Calculated properties

According to r2SCAN+D3(BJ)-ATM, an orthorhombic Ga4Cu2YCa(010) slab (space group Amm2) (10.6 Å film) has a N(E) within ~0.2 eV of EF of 0.378 states/eV per atom.

According to vdW-DF-C09, rhombohedral InAu4P10 (space group R3m) has a N(E) within ~0.4 eV of EF of 0.278 states/eV per atom.

At the HSE06 level, an indium dopant on a cadmium site (site 1 of 3) in monoclinic Hg5Cd3Se8 (space group Pm) (1 in 6) shows a ΔE_sub of 0.54 eV.

According to PET-MAD-S 1.6 (machine-learned potential), a monoclinic In6P2As3Sb(110) slab (space group P2/m) (6.9 Å film) has a surface energy of 0.37 J m-2.

According to PBEsol+DMFT, a tetragonal CrHoO4(100) slab (space group I41/amd) (10.7 Å film) has a highest long-lived on-site d-electron moment in the paramagnetic (PM) phase of 1.722 μB and a highest instantaneous on-site magnetic moment of the d electrons of 2.183 μB.

According to WC, the (100) surface of Rh3Sn (space group I4/mmm) (5.9 Å film) (remark: doubtful: it includes the strain energy of another functional's geometry) has a surface energy of 2.01 J m-2.

According to PBEsol, a monoclinic Ge3Se4(110) slab (space group C2/m) (14.3 Å film) has a workfunction of 5.00 eV.

At the HSE06 level, a monoclinic Sn4Au2Pd(010) slab (space group C2/m) (10.4 Å film) shows a workfunction of 4.50 eV.

According to PBEsol, Cs2LiSb (space group Cmcm) (remark: doubtful) has a static dielectric constant ε0 of 12.0.

At the rVV10 level, monoclinic Hf2S3Se (space group P21/m) shows a volume per atom of 23.6 Å3/atom.

At the r2SCAN level, monoclinic Zn6Ag6Sr (space group C2/m) shows a N(E) within ~0.4 eV of EF of 0.313 states/eV per atom.

According to TM, a neutral missing barium atom in tetragonal SnAgBa (space group P4/nmm) (24-atom cell, from the pure elements) (remark: doubtful: it includes the strain energy of another functional's geometry) has a formation energy E_f of 3.13 eV.

According to PBEsol, monoclinic Pt2BaSb2 (space group C2/m) has a lowest ω_opt(Γ) (< 0 if imaginary) of 22.48 cm⁻¹.

According to OFR2, a tungsten dopant on a chromium site in orthorhombic Ir2FeCr (space group Pmm2) (1 in 8) (remark: doubtful: it includes the strain energy of another functional's geometry) has a ΔE_sub of 0.23 eV.

According to r2SCAN+rVV10, Pt4Cu (space group I4/m) has a N(E) within ~0.2 eV of EF of 1.159 states/eV per atom.

At the EV93 level, a neutral Sb-on-Cu antisite in CuSbF6 (space group R-3) (32-atom cell) shows a N(E) within ~0.4 eV of EF of 0.153 states/eV per atom, a net spin magnetic moment per cell of 3.257 μB and a highest spin moment of any atom of 0.692 μB.

At the LDA level, a tetragonal NiFe2As(100) slab (space group I4/mmm) (3.5 Å film) shows a N(E) within ~0.2 eV of EF of 0.925 states/eV per atom, a DOS spin polarization near EF of -45.48 % and a highest spin moment of any atom of 2.993 μB.

At the mTASK level, a neutral sulfur antisite on the phosphorus site in orthorhombic CuPS (space group Pnma) (24-atom cell) shows a N(E) within ~0.4 eV of EF of 0.077 states/eV per atom.

According to MGGAC, tetragonal VTaGe (space group P4/nmm) has a N(E) within ~0.2 eV of EF of 0.532 states/eV per atom.

According to CAM-B3LYP, an iridium dopant on a tellurium site (6-fold site) in rhombohedral Te4O9 (space group R-3) (1 in 16) (remark: doubtful) has a calculated largest gap near EF of 4.903 eV.

According to N12-SX, trigonal SnCsSbBr6 (space group P312) has a calculated Eg of 3.31 eV.

According to PET-OMAD-S (machine-learned potential), the (10-11) surface of RhPt2Sn4 (space group R-3m) (10.9 Å film) has a surface energy of 0.86 J m-2.

According to HSE06, an orthorhombic NiCo4(001) slab (space group Immm) (6.1 Å film) has a magnetic moment per atom of 1.73 μB/atom.

At the optB88-vdW level, a tellurium dopant on a sulfur site (site 4 of 4) in a sheet of TiHf3S4Se4 (1 in 12) shows a valence band maximum below the vacuum level of 5.97 eV.

According to M06-SX, trigonal CdPb2SeTe2 (space group P3m1) has a calculated largest gap near EF of 0.889 eV and a calculated E_LUMO − E_HOMO of 0.889 eV.

At the DD-RSH-CAM level, a mercury dopant on a cadmium site in perovskite CdCsF3 (1 in 7) shows a calculated largest gap near EF of 7.781 eV and a calculated E_LUMO − E_HOMO of 7.781 eV.

At the PBEsol level, Cu substituting for Zn in CoPtZn2 (space group Fm-3m) (1 in 16) (remark: doubtful) shows a DOS spin polarization near EF of -20.87 %, a net spin magnetic moment per cell of 1.494 μB and a highest spin moment of any atom of 0.272 μB.

At the r2SCAN level, a neutral missing copper atom (14-fold site) in tetragonal Cu4RhMg5 (space group P4/mmm) (40-atom cell, from the pure elements) shows a formation energy E_f of 0.52 eV.

According to r2SCAN, neutral boron in an interstitial position in trigonal WTa2Se4Te2 (space group P3m1) (36-atom cell) (remark: doubtful: the cells may differ in a second way, such as a distortion that only some of them made, so their differences needn't come from the stated change) has a N(E) within ~0.4 eV of EF of 0.436 states/eV per atom.

According to HSE06, a germanium dopant on a phosphorus site in monoclinic Al2PAs (space group C2/m) (1 in 12) has a N(E) within ~0.4 eV of EF of 0.172 states/eV per atom.

According to HSE06, Zn substituting for Cd (next to 4 Te) in Cd3Hg2Se2Te3 (space group Cm) (1 in 9) has a calculated largest gap near EF of 0.733 eV and a calculated E_LUMO − E_HOMO of 0.733 eV.

At the PET-OMat-S (machine-learned potential) level, a chlorine dopant on a selenium site (next to 2 Ir and 1 Ni) in monoclinic NiIrSe4 (space group C2/m) (1 in 24) (remark: doubtful: it includes the strain energy of another functional's geometry) shows a ΔE_sub of -0.46 eV.